* KAgPaSe3 (space group Cmcm): r2SCAN+rVV10 E above hull 0.0 meV per atom, E_coh 4.50 eV atom⁻¹, crystallographic density Dx 6.17 g/cm3, energy of formation including the spin-orbit interaction -1.315 eV atom⁻¹
* CsAgPuBr5 (space group C2/c): r2SCAN+rVV10 shifted to the HSE06 gap threshold energy for direct absorption of 1 per micrometer 3.44 eV, calculated absorption onset relative to the band gap 0.26 eV, threshold energy for direct absorption of 10 per micrometer 5.58 eV, α_dir(589 nm) 0.00 per μm, η_max of an ideal 0.5 μm thick solar cell (direct transitions only) 1.3 %